Calculated properties

At the r2SCAN+rVV10 shifted to the HSE06 gap level, BaSrNBr in R3m shows a refractive index in the long-wavelength limit of 2.21, a clamped-ion dielectric permittivity ε(∞) of 4.90, a refractive index at 589 nm of 2.36, a long-wavelength refractive-index anisotropy of 0.024, a birefringence at 589 nm of 0.042 and a V-number of 9.1. According to r²SCAN, GdSi2 in I41/amd has a D(EF) of 0.46 per eV per atom. According to r²SCAN, Hf5NbRu4 in P4/mmm has an interband ε2 averaged over 800–2500 nm of 34. At the r2SCAN+rVV10 level, UHBrCl in R3m shows a formation energy from the elements of -1.54 eV per atom.